GeMo₂Si₃N₈ in P3m1 / HSE06 / computed minimum direct band gap 2.08 eV
iron aluminum oxide FeAl₃O₆ in Pna2₁ / r2SCAN+U / computed minimum direct band gap 3.05 eV
NaAg₂PS₄ in I222 / HSE06 / computed minimum direct band gap 1.86 eV
NaPF6 in F-43m / PBE0 / computed minimum direct band gap 10.58 eV / density 2.54 g/cm3 / E_compound − E_competing phases 42 meV/atom [expt.: NaPF6 (cubic, Fm-3m): density 2.505 g/cm³]